First-principles data

[GGA-PBE] B20 MnSi (P213), (001) surface, 4.5 Å film: surface energy = 2.00 J/m2